DFT results

Crystal; Space group; Method; max. Stoner factor
orthorhombic La2MoN3; Immm; linear response in LDA; 0.48